First-principles data

Si3N4 (space group P31c), α-Si3N4 structure type, [0001] uniaxial tensile loading, transverse and shear stresses relaxed / r2SCAN / strain energy (at 15% tensile strain) 251.2 meV/atom / strain energy (at 17.5% tensile strain) 328.6 meV/atom / strain energy (at 20% tensile strain) 411.6 meV/atom / strain energy (at 22.5% tensile strain) 498.8 meV/atom / strain energy (at 25% tensile strain) 588.2 meV/atom / strain energy (at 27.5% tensile strain) 677.5 meV/atom
MgO (space group Fm-3m), under [100] uniaxial tensile stress / r2SCAN (remark: past the first instability in r2SCAN) / strain energy (at 10% tensile strain) 52.1 meV/atom
TiO2 (space group I41/amd), anatase structure, in shear on (001) along [010], other stresses relaxed / r2SCAN (remark: past the first instability in r2SCAN) / strain energy (at 21% shear strain) 59.1 meV/atom / strain energy (at 24.5% shear strain) 74.3 meV/atom / strain energy (at 26.2% shear strain) 82.0 meV/atom / strain energy (at 28% shear strain) 89.0 meV/atom
Hf (space group P63/mmc), (10-10)[-12-10] shear loading, all other σ_ij = 0 / r2SCAN / strain energy (at 1.4% shear strain) 0.8 meV/atom / strain energy (at 3.5% shear strain) 5.2 meV/atom / strain energy (at 7% shear strain) 20.0 meV/atom / strain energy (at 8.8% shear strain) 30.5 meV/atom / strain energy (at 10.5% shear strain) 42.4 meV/atom / strain energy (at 11.2% shear strain) 47.0 meV/atom